Simulation summary

DFT-r2SCAN predicts that Ca2N4SnZr (P2/m, #10) has a formation energy of -1.1 eV/atom.